| Crystal | Symmetry | Case | lab value | Theory | Result |
|---|---|---|---|---|---|
| RhRu₆ | R3̄m | - | - | PET-OMAD-S (machine-learned potential) | elastic constant C44 184.4 GPa; Poisson's ratio (Hill average) 0.238; longitudinal speed of sound in a polycrystal 6.820 km/s; transverse speed of sound in a polycrystal 3.997 km/s; elastic Debye temperature 555.7 K |
| In₃Se₂S | P3m1 | P = 3 GPa | - | PET-OMat-S+D3(BJ) (machine-learned potential) | elastic constant C44 22.16 GPa; Poisson's ratio (Hill average) 0.297 |
| Al₄TeSe₂S | P3m1 | - | - | SevenNet-l3i5+D3(BJ) (machine-learned potential) | elastic constant C44 5.26 GPa; Poisson's ratio (Hill average) 0.279 |
| MgTi₂Pt₉ | P4/mmm | - | - | SevenNet-l3i5 (machine-learned potential) | elastic constant C44 79.07 GPa; Poisson's ratio (Hill average) 0.351; longitudinal speed of sound in a polycrystal 4.268 km/s; transverse speed of sound in a polycrystal 2.043 km/s; elastic Debye temperature 274.2 K |
| 4H-Ge | - | - | Ge (Fd-3m): microindentation hardness = 7.8 GPa, longitudinal speed of sound = 5400 m/s, transverse speed of sound = 3.26 km/s; Ge (cubic, Fd-3m): Poisson's ratio = 0.278; Ge (phase not stated): Debye temperature = 374 K (listed as high-temperature value) | PET-OMat-S (machine-learned potential) | elastic constant C44 35.58 GPa; Poisson's ratio (Hill average) 0.198; Vickers hardness (empirical estimate) 6.207 GPa; longitudinal speed of sound in a polycrystal 4.656 km/s; transverse speed of sound in a polycrystal 2.858 km/s; elastic Debye temperature 325.7 K |
| NiIn₂AlO₆ | R3 | - | - | CHGNet 0.3.0 (machine-learned potential) | elastic constant C44 47.23 GPa; Poisson's ratio (Hill average) 0.297; longitudinal speed of sound in a polycrystal 5.428 km/s; transverse speed of sound in a polycrystal 2.918 km/s; elastic Debye temperature 435.0 K |
| rock-salt YSe | Fm-3m | - | - | BLYP | elastic constant C44 12.44 GPa; Poisson's ratio (Hill average) 0.330; longitudinal speed of sound in a polycrystal 4.380 km/s; transverse speed of sound in a polycrystal 2.209 km/s; elastic Debye temperature 251.1 K |
| Mn₂HgGa | P4/mmm | - | - | PET-OMat-S (machine-learned potential) | elastic constant C44 54.33 GPa; Poisson's ratio (Hill average) 0.265; longitudinal speed of sound in a polycrystal 3.596 km/s; transverse speed of sound in a polycrystal 2.033 km/s; elastic Debye temperature 269.3 K |
| Cs₂N₃I | P4/mbm | same cell size and shape as Cs₂N₃Br | - | SevenNet-0 (machine-learned potential) | elastic constant C44 7.90 GPa; Poisson's ratio (Hill average) 0.262; longitudinal speed of sound in a polycrystal 2.491 km/s; transverse speed of sound in a polycrystal 1.415 km/s; elastic Debye temperature 151.3 K |
| Mn2Pt2PdNi | P4mm | - | - | PET-OMat-S (machine-learned potential) | elastic constant C44 89.11 GPa; Poisson's ratio (Hill average) 0.323; longitudinal speed of sound in a polycrystal 4.171 km/s; transverse speed of sound in a polycrystal 2.131 km/s; elastic Debye temperature 292.4 K |
| Nb₄CdGaC₂ | P6̄m2 | - | - | PET-MAD-S 1.6 (machine-learned potential) | elastic constant C44 95.49 GPa; Poisson's ratio (Hill average) 0.276; longitudinal speed of sound in a polycrystal 6.027 km/s; transverse speed of sound in a polycrystal 3.352 km/s; elastic Debye temperature 449.7 K |
| InTiTe₂ | P4/mmm | - | - | SevenNet-0 (machine-learned potential) | elastic constant C44 8.84 GPa; Poisson's ratio (Hill average) 0.369 |